{"compound": "amorphous InGaZnO4 cooled from the melt at 270 K/ps", "system": "Ga atom (bonded to 4 O; 3.82 Å from the defect) at interstitial H (charge +1; as a hydroxyl; nearest metals Ga at 2.5 Å, Zn at 2.5 Å, Ga at 2.7 Å, Ga at 3.4 Å and In at 3.4 Å)", "method": "LAK on r2SCAN geometries", "remark": "such values missed their lab check; a learned potential made the glass", "C_Q(⁷¹Ga) [MHz]": -23.9}